{"compound": "NaY2TiO5Cl", "space_group": "#129", "method": "a learned potential, on slabs that it relaxed and DFT didn't", "area-weighted surface energy of the Wulff shape (MLIP-relaxed slabs, no DFT relaxation) [J m⁻²]": 0.48, "relative area of the predominant {hkl} family on the equilibrium crystal shape (ECS), from MLIP-optimized slabs without DFT reoptimization [%]": 65, "equilibrium morphology flatness from MLFF-optimised slabs without DFT re-optimisation": 4.48, "Wulff shape elongation (MLIP-relaxed slabs, no DFT relaxation)": 1, "Wulff shape sphericity (MLIP-relaxed slabs, no DFT relaxation)": 0.64}
{"compound": "NdCoSi2 (neodymium cobalt silicide)", "space_group": "#63", "method": "a learned potential, on slabs that it relaxed and DFT didn't", "area-weighted surface energy of the Wulff shape (MLIP-relaxed slabs, no DFT relaxation) [J m⁻²]": 1.68, "relative area of the predominant {hkl} family on the equilibrium crystal shape (ECS), from MLIP-optimized slabs without DFT reoptimization [%]": 39, "equilibrium morphology flatness from MLFF-optimised slabs without DFT re-optimisation": 1.01, "Wulff shape elongation (MLIP-relaxed slabs, no DFT relaxation)": 1.05, "Wulff shape sphericity (MLIP-relaxed slabs, no DFT relaxation)": 0.96}
{"compound": "K2ZnB2O5", "space_group": "#15", "method": "a learned potential, on slabs that it relaxed and DFT didn't", "area-weighted surface energy of the Wulff shape (MLIP-relaxed slabs, no DFT relaxation) [J m⁻²]": 0.44, "relative area of the predominant {hkl} family on the equilibrium crystal shape (ECS), from MLIP-optimized slabs without DFT reoptimization [%]": 62, "equilibrium morphology flatness from MLFF-optimised slabs without DFT re-optimisation": 1.16, "Wulff shape elongation (MLIP-relaxed slabs, no DFT relaxation)": 2.07, "Wulff shape sphericity (MLIP-relaxed slabs, no DFT relaxation)": 0.82}
{"compound": "FeB-type LaSi", "method": "a learned potential, on slabs that it relaxed and DFT didn't", "area-weighted surface energy of the Wulff shape (MLIP-relaxed slabs, no DFT relaxation) [J m⁻²]": 1.18, "relative area of the predominant {hkl} family on the equilibrium crystal shape (ECS), from MLIP-optimized slabs without DFT reoptimization [%]": 24, "equilibrium morphology flatness from MLFF-optimised slabs without DFT re-optimisation": 1.13, "Wulff shape elongation (MLIP-relaxed slabs, no DFT relaxation)": 1.05, "Wulff shape sphericity (MLIP-relaxed slabs, no DFT relaxation)": 0.95}